Simulation summary

When the reaction Mo(PhEt)2 → Mo(PhEt)* + PhEt* (Mo(PhEt)2 = bis(ethylbenzene)molybdenum) at a full inhibitor layer of butanal (bound by butanal → C4H7O* + ½ H2; 5.6 per nm²), less one molecule per cell, on TiN(100) (clean surface) (1.78 nm² cell) is calculated with optB88-vdW//r²SCAN+rVV10 (remark: not checked against measurements; from a constrained structure, not a true saddle), the transition-state energy referenced to the reactants at infinite separation is 7.31 eV and the change in transition-state energy on inhibition, inhibited minus uninhibited, most favourable site on each surface is 7.47 eV. When the reaction WF6 → WF5* + F* at a full inhibitor layer of butanethiol (bound by BuSH → C4H9S* + ½ H2; 6.1 per nm²) on clean (110) facet of W (1.48 nm² cell) is calculated with r²SCAN+rVV10 (remark: not checked against measurements; its electronic state is in doubt; the inhibitors move aside, over an unknown barrier; the top may be a constrained point on the way into the layer), the transition-state energy referenced to the reactants at infinite separation is 1.82 eV and the change in transition-state energy on inhibition, inhibited minus uninhibited, most favourable site on each surface is 3.92 eV. We ran ωB97M-V//r²SCAN+rVV10 on the reaction [C4H9S]* + ZrCp(NMe2)3 → NMe2* + [C4H9S]Zr(C5H5)(NMe2)2 (ZrCp(NMe2)3 = (cyclopentadienyl)tris(dimethylamido)zirconium) at a full inhibitor layer of butanethiol (bound by BuSH + OH* → C4H9S* + H2O; 3.3 per nm²) on amorphous HfO2 with 6.7 OH per nm² (1.19 nm² cell) (remark: not checked against measurements; from a constrained structure, not a true saddle; one patch of a glass that a learned potential made) and found that its transition-state energy referenced to the reactants at infinite separation is 0.06 eV and its surface reaction barrier starting from the adsorbed state is 1.06 eV. When the reaction [C4H11O3Si]* + HfCp(NMe2)3 → NMe2* + [C4H11O3Si]Hf(C5H5)(NMe2)2* (HfCp(NMe2)3 = (cyclopentadienyl)tris(dimethylamido)hafnium) at a full inhibitor layer of butyltrihydroxysilane (bound by Si(nBu)(OH)3 → SiC4H11O3* + ½ H2; 5.4 per nm²) on clean (111) facet of Cu (1.48 nm² cell) is calculated with rev-vdW-DF2//r²SCAN+rVV10 (remark: not checked against measurements; a surface atom is drawn up, over an unknown barrier; an inhibitor lifts off the surface, over an unknown barrier; from a constrained structure, not a true saddle; the reference layer relaxed to a lower form), the transition-state energy referenced to the reactants at infinite separation is 3.60 eV and the surface reaction barrier starting from the adsorbed state is 4.08 eV. We ran rev-vdW-DF2//r²SCAN+rVV10 on the reaction [C4H9S]* + Ta(NtBu)(NMe2)3 → NMe2* + [C4H9S]Ta(NtBu)(NMe2)2 (Ta(NtBu)(NMe2)3 = (tert-butylimido)tris(dimethylamido)tantalum) at a full inhibitor layer of butanethiol (bound by BuSH → C4H9S* + ½ H2; 5.7 per nm²) on clean (0001) facet of Ru (1.57 nm² cell) (remark: not checked against measurements; a surface atom is drawn up, over an unknown barrier; from a constrained structure, not a true saddle) and found that its transition-state energy referenced to the reactants at infinite separation is 8.62 eV and its surface reaction barrier starting from the adsorbed state is 9.27 eV. We ran rev-vdW-DF2//r²SCAN+rVV10 on the reaction Ru(tmm)(CO)3 → Ru(tmm)(CO)2* + CO (Ru(tmm)(CO)3 = tricarbonyl(trimethylenemethane)ruthenium) at a full inhibitor layer of octylphosphonic acid (bound by OctPO3H2 + OH* → PC8H18O3* + H2O; 4.1 per nm²), less one molecule per cell, on amorphous SiO2 with 4.1 OH/nm² (1.45 nm² cell) (remark: not checked against measurements; a higher saddle may lie on the way; from a constrained structure, not a true saddle; one patch of a glass that a learned potential made; the reference layer relaxed to a lower form; the slab has a lower form) and found that its transition-state energy referenced to the reactants at infinite separation is 2.02 eV, its surface reaction barrier starting from the adsorbed state is 2.54 eV and its change in transition-state energy on inhibition, inhibited minus uninhibited, most favourable site on each surface is 0.94 eV.